Simulation summary

trigonal CsFeS2O8 in P-3 / HSE06 / redshift of the HSE06 gap Eg upon FM alignment of the moments: 0.03 eV / HSE06 energy gap of the FM spin configuration: 3.69 eV